Compound, Symmetry, Functional, Remark, Energy relative to the Pm order with 67% unlike pairs [meV/atom]
Sn2Ge2SeS2Te, P1, PBE, doubtful: it includes the strain energy of another functional's geometry, 2.350